Simulation summary

We ran DFT-r2SCAN on an O atom (bonded to 3 In; 3.73 Å from the defect) at interstitial H (charge -1; as H on metal; nearest metals Zn at 1.7 Å, In at 2.0 Å, Zn at 2.5 Å, Zn at 3.2 Å and In at 3.3 Å) in In-Zn-O in the amorphous phase (In:Zn at. ratio 5:1) (remark: not checked against measurements; a learned potential made the glass; usually not the lowest form at this charge; without the cell's charged background, about 0.2 eV higher per unit of positive charge; with the core hole its sign may differ) and found that its initial-state contribution to the O 1s binding energy shift from the average over O atoms in the defect-free film is -0.49 eV and its O 1s binding energy shift without final-state effects, relative to the same atom in the absence of the defect is 0.00 eV. When an O atom (bonded to 1 Ga and 2 Zn; 3.08 Å from the defect) at an O vacancy (charge 0; the missing O was bonded to 4 Zn; nearest metals Zn at 1.6 Å, Zn at 1.7 Å, Zn at 1.8 Å, Zn at 1.8 Å and Ga at 3.5 Å) in amorphous InGaZnO_x (In/Ga/Zn molar ratio 1/1/4) is calculated with LAK on r2SCAN geometries (remark: such values missed their lab check; a learned potential made the glass), the ¹⁷O quadrupole coupling constant (C_Q) is 5.18 MHz. When the Lu-Ti pair (Lu_Hf–Ti_Hf) in monoclinic HfO2 (P2_1/c) (charge 0, spin 1/2, about C1 symmetry, nucleus: O with 3 Hf at 2.04 to 2.18 Å, 2.74 Å from the atom with the most spin) is calculated with r2SCAN on HSE06 geometries, the oxygen-17 quadrupole coupling constant (QCC) is -1.49 MHz and the N↑ − N↓ in the atom's Voronoi cell is 0.057 electrons. We ran B3LYP-D4/C-PCM on the first intermediate in the aqueous cleavage of the B-N bond of B(NH2)(OH)-NHB(NH2)2 (a cluster model of boron nitride) by H3PO4 (3 further explicit waters, etchant at 1 mol/L, associative path; at this point: adduct) and found that its internuclear distance of the scissile B–N bond to the leaving group is 1.510 Å. We ran harmonic transition-state theory on rev-vdW-DF2 on dissociation of adsorbed Al(C2H5)3 into adsorbed Al(C2H5)2 and C2H5 on Al/Ni-terminated NiAl(110) with 1.2 1,4-diisopropyl-1,4-diazabutadiene (iPr-dad) per nm² already adsorbed (1.64 nm² cell, iPr-dad: 1,4-diisopropyl-1,4-diazabutadiene) (remark: this method missed its lab check on clean surfaces' barriers; no saddle, and the path may rise further; may be too fast, as any rise to the separated fragments isn't counted) and found that its log10(k1/s⁻¹), forward step, T = 200 °C is 12.2, its log10(k1/s⁻¹), forward step, T = 300 °C is 12.4, its log10(k1/s⁻¹), forward step, T = 400 °C is 12.6 and its log10(sr) at 300 °C, with sr the reactive sticking coefficient without blocking by the layer is 0.0. We ran DD-PBE0 on HSE06 geometries on the F-N pair (F_O–N_O) in θ-Al2O3 (C2/m) (charge +1, spin 1/2, on the O site with 3 Al at a mean 1.83 Å and the O site with 3 Al at a mean 1.79 Å, about C1 symmetry, nucleus: Al with 3 O at 1.75 to 1.79 Å and 1 N at 1.83 Å, 1.83 Å from the atom with the most spin) and found that its ²⁷Al nuclear quadrupole coupling constant (NQCC) is 5.25 MHz and its N↑ − N↓ in the atom's Voronoi cell is 0.004 electrons. When Ga on Zn's site next to N on O's site in wurtzite ZnO (P63mc) (charge +1, spin 1/2, about Cs symmetry, nucleus: Zn with 3 O at 1.93 to 1.94 Å and 1 N at 2.15 Å, 2.15 Å from the atom with the most spin) is calculated with PBEsol on HSE06 geometries (remark: the isotropic part lacks core polarization), the ⁶⁷Zn isotropic hyperfine interaction A_iso is -15.8 MHz and the b(⁶⁷Zn) (hyperfine convention A∥ = a + 2b) is 7.09 MHz. We ran G0W0@ωB97X-D3(BJ)//ωB97X-D3(BJ) on gaseous SeCl(OSiMe3) (name: chloro(trimethylsiloxo)selenium) and found that its binding energy of occupied level 7 counted down from the HOMO, degenerate levels counted once is 13.4 eV, its binding energy of occupied level 8 counted down from the HOMO, degenerate levels counted once is 13.8 eV, its binding energy of occupied level 9 counted down from the HOMO, degenerate levels counted once is 14.4 eV, its binding energy of occupied level 10 counted down from the HOMO, degenerate levels counted once is 14.9 eV, its binding energy of occupied level 11 counted down from the HOMO, degenerate levels counted once is 14.9 eV and its binding energy of occupied level 12 counted down from the HOMO, degenerate levels counted once is 16.7 eV. When an O atom (neighbours Zn at 1.87 Å (which has 3 O), Zn at 1.93 Å (4 O), Zn at 1.98 Å (4 O), Zn at 2.29 Å (4 O); 2.61 Å from the defect) at interstitial H (charge -1; as H on metal; nearest metals Zn at 1.7 Å, Zn at 1.7 Å, Ga at 2.9 Å, Zn at 3.2 Å and Zn at 3.2 Å) in amorphous Ga-Zn oxide (Ga:Zn = 1:5) is calculated with LAK ΔSCF on r2SCAN geometries (remark: not checked against measurements; a learned potential made the glass; usually not the lowest form at this charge; without the cell's charged background, about 0.2 eV higher per unit of positive charge), the ΔBE(O 1s) relative to the O mean in the defect-free film is -0.34 eV. We ran PBEsol on HSE06 geometries on the Zn-Zn pair (Zn_Ga–Zn_Ga) in GaN (charge -1, spin 1/2, about Cs symmetry, nucleus: N with 3 Ga at 1.92 to 1.93 Å and 1 Zn at 2.02 Å, 3.21 Å from the atom with the most spin, mean of 2 alike) and found that its ¹⁴N Fermi contact hyperfine constant is 6.70 MHz, its dipolar hyperfine coupling T of ¹⁴N (A∥ = A_iso + 2T) is 5.01 MHz and its N↑ − N↓ in the atom's Voronoi cell is 0.101 electrons. When an O atom (bonded to 3 Al at 1.75 to 1.80 Å; 2.4 Å from the defect's centre; 3.4 Å into the amorphous Al2O3 from the electrode's outer plane) at F on O's site (1.8 Å into the amorphous Al2O3 from the electrode's outer plane) in a stack of a-Al2O3 between two W(110) contacts (6.2 extra O/nm²) is calculated with r2SCAN ΔSCF (remark: atoms' shifts narrowly missed their lab check; one small model of the interface; the stack has a lower, rebuilt form; includes a wider rearrangement of the stack; atoms move off their sites; the shift's zero is unsure by a few tenths of an eV), the ΔBE(O 1s) vs. the defect-free a-Al2O3 average at 3–5.5 Å from the metal is -0.53 eV. We ran r2SCAN+rVV10 on the polar Pca2₁ phase of HfO2 with 12.5 cat.% Ce (lattice-matched to the polar phase's (001) plane under -2% biaxial strain, own minimum-energy orientation, cation disorder from a single Hf28Ce4O64 SQS) and found that its mean Ce charge state from Bader partitioning, positive for electron loss is 2.41 e, its mean Hf charge state from Bader partitioning, positive for electron loss is 2.73 e and its mean O charge state from Bader partitioning, positive for electron loss is -1.34 e. We ran HSE06 on r2SCAN geometries on an H atom (neighbours Zn at 1.68 Å (which has 3 O), In at 2.04 Å (5 O); nearest O at 2.72 and 2.87 Å) at an O vacancy holding one H (charge 0; as H on metal; the missing O was bonded to 2 In and 1 Zn; nearest metals Zn at 1.9 Å, In at 2.1 Å, In at 2.9 Å, In at 3.2 Å and In at 3.4 Å) in In-Zn-O in the amorphous phase (In:Zn at. ratio 1:1) (remark: a learned potential made the glass; it may ionize in a larger cell; this form is never the stable one in HSE06) and found that its Ns↑ − Ns↓ in the atom's PAW sphere is 0.012 electrons. When substitutional Li on the Ga site (Li_Ga) in monoclinic Ga2O3 (defect charge 0, Ga site with coordination number 4, local symmetry Cs) is calculated with HSE06 at r2SCAN's lattice, the average Li–O bond length over 4 bonds to the defect Li is 1.906 Å. We ran rev-vdW-DF2 on Ni(CH3)Cl adsorbed on Ni(111) (remark: this method missed its lab check) and found that its formation energy taking Ni(s), CH4(g), HCl(g) and H2(g) as the reference states is -0.09 eV. We ran HSE06 ΔSCF on r2SCAN geometries on the Ga-Sr pair (Ga_Hf–Sr_Hf) in ordered Hf0.5Zr0.5O2 (Pc) (polar orthorhombic phase, Hf and Zr in alternate (001) planes, charge -3, atom: Ga with 5 O at 1.89 to 2.28 Å, part of the defect) (remark: such values missed their lab check, which had only other elements) and found that its Ga 2p BE shift referenced to the gallium-on-hafnium defect with charge -1 is -0.27 eV.